Simulation summary

We ran HSE06 on r²SCAN geometries on InGaZnO4 (R3m) with Zr on 25% of the In sites (3.1×10²¹ cm⁻³) (crystal with Ga and Zn in separate layers, periodic array of neutral dopants, at the undoped r2SCAN lattice, no spin-orbit coupling) (remark: not checked against measurements) and found that its average energy above the valence band maximum of the Zr d level in the conduction band is 6.12 eV, its bottom of the Zr d level in the conduction band, measured from the valence band maximum is 5.46 eV, its highest energy of the Zr d manifold in the CB relative to the VB edge is 6.94 eV, its degree of filling of the Zr d-derived band lying in the conduction band is 0.0 % and its Zr weight (Zr d level in CB) is 58 %.

We ran LAK on r²SCAN geometries on heavily zirconium-doped β-Ga₂O₃ (C2/m) with dopants occupying 4.17% of the gallium sites (1.6×10²¹ atoms/cm³) (periodic array of neutral dopants, site beside 6 O, at the undoped r2SCAN lattice, site symmetry m, no spin-orbit coupling) (remark: not checked against measurements) and found that its average energy above the valence band maximum of the Zr d level in the conduction band is 5.37 eV, its bottom of the Zr d level in the conduction band, measured from the valence band maximum is 4.95 eV, its highest energy of the Zr d manifold in the CB relative to the VB edge is 5.69 eV, its degree of filling of the Zr d-derived band lying in the conduction band is 0.0 % and its Zr weight (Zr d level in CB) is 69 %.

When Zr-substituted ZnO (P63mc, Zn-site dopant fraction 2.08%, dopant density 8.8×10²⁰ cm⁻³) (periodic array of neutral dopants, at the undoped r2SCAN lattice, no spin-orbit coupling) is calculated with HSE06 on r²SCAN geometries (remark: not checked against measurements), the average energy above the valence band maximum of the Zr d level in the conduction band is 5.48 eV, the bottom of the Zr d level in the conduction band, measured from the valence band maximum is 5.44 eV, the highest energy of the Zr d manifold in the CB relative to the VB edge is 5.49 eV, the degree of filling of the Zr d-derived band lying in the conduction band is 0.0 % and the Zr weight (Zr d level in CB) is 74 %.

When Zr-doped ZnO (P63mc, 6.25% of Zn sites substituted, 2.6×10²¹ cm⁻³) (periodic array of neutral dopants, at the undoped r2SCAN lattice, no spin-orbit coupling) is calculated with DFT (r2SCAN) (remark: not checked against measurements), the average energy above the valence band maximum of the Zr d level in the conduction band is 4.48 eV, the bottom of the Zr d level in the conduction band, measured from the valence band maximum is 4.01 eV, the highest energy of the Zr d manifold in the CB relative to the VB edge is 5.47 eV, the degree of filling of the Zr d-derived band lying in the conduction band is 0.0 % and the Zr weight (Zr d level in CB) is 57 %.

When heavily doped InGaZnO₄ (R3m) in which 3.1×10²¹ zirconium atoms per cm³ replace 25% of the gallium atoms (crystal with Ga and Zn in separate layers, periodic array of neutral dopants, at the undoped r2SCAN lattice, no spin-orbit coupling) is calculated with LAK on r²SCAN geometries (remark: not checked against measurements), the average energy above the valence band maximum of the Zr d level in the conduction band is 5.20 eV, the bottom of the Zr d level in the conduction band, measured from the valence band maximum is 4.79 eV, the highest energy of the Zr d manifold in the CB relative to the VB edge is 5.70 eV, the degree of filling of the Zr d-derived band lying in the conduction band is 0.0 % and the Zr weight (Zr d level in CB) is 63 %.

We ran DFT (r2SCAN) on ZnO (P63mc) with Zr on 1.39% of the Zn sites (5.9×10²⁰ cm⁻³) (periodic array of neutral dopants, at the undoped r2SCAN lattice, no spin-orbit coupling) (remark: not checked against measurements) and found that its average energy above the valence band maximum of the Zr d level in the conduction band is 4.05 eV, its bottom of the Zr d level in the conduction band, measured from the valence band maximum is 4.02 eV, its highest energy of the Zr d manifold in the CB relative to the VB edge is 4.16 eV, its degree of filling of the Zr d-derived band lying in the conduction band is 0.0 % and its Zr weight (Zr d level in CB) is 66 %.

When heavily doped InGaZnO₄ (R3m) in which 1.4×10²¹ zirconium atoms per cm³ replace 11.1% of the gallium atoms (crystal with Ga and Zn in separate layers, periodic array of neutral dopants, at the undoped r2SCAN lattice, no spin-orbit coupling) is calculated with LAK on r²SCAN geometries (remark: not checked against measurements), the average energy above the valence band maximum of the Zr d level in the conduction band is 5.04 eV, the bottom of the Zr d level in the conduction band, measured from the valence band maximum is 4.79 eV, the highest energy of the Zr d manifold in the CB relative to the VB edge is 5.31 eV, the degree of filling of the Zr d-derived band lying in the conduction band is 0.0 % and the Zr weight (Zr d level in CB) is 60 %.